Calculated properties

r2SCAN-D4/SMD//B3LYP-D4 with 12 explicit outer waters predicts that the complexation of aqueous [MoO2(H2PO4)(OH)(H2O)2] by H3PO4 to form [MoO2(H2PO4)2(H2O)2] with loss of H2O (ligand, in any protonation state: phosphate) (remark: not checked against measurements, and ωB97M-V/SMD's mean absolute error on binding constants is 1.8 log units) has a log10 of the equilibrium constant at 25 °C of -3.2.